Simulation summary

Crystal	Symmetry	System	Functional	Remark	Result
reaction Ni(Me-amd)2* → Ni(CH3NC(CH3)NCH2)(Me-amd)* + H* on Ni/Si-terminated NiSi(111) precovered with 2.6 N(CH3)2 per nm²	-	1.54 nm² cell, Me-amd: N,N'-dimethylacetamidinate	r²SCAN+rVV10//rev-vdW-DF2	the same calculation in rev-vdW-DF2 missed its lab check on clean surfaces' barriers; the surface itself rearranges; the layer rearranges into a higher form than its reference, and a lower one may exist; only an estimate, as no saddle converged	transition-state energy relative to the gas-phase reactant -2.11 eV; transition-state energy relative to that on the clean surface, both referenced to the gas phase 1.74 eV
ruthenium monosilicide	Pm-3m, #221	[210] tensile deformation with full transverse and shear relaxation	RPBE	the same calculation in r2SCAN missed its lab check; in r2SCAN an instability sets in before the peak	theoretical tensile strength, taken at the first true-stress peak 25.4 GPa